Simulation summary

Crystal & Symmetry & Theory & Calculated bandgap energy [eV] \\
\hline
ordered ZnS$_{0.625}$Se$_{0.375}$ & P3m1 & DFT-r2SCAN & 2.03 \\